| compound | symmetry | method | V/N [Å³/atom] |
|---|---|---|---|
| Sc₃C | No. 166 | DFT-r2SCAN | 20 |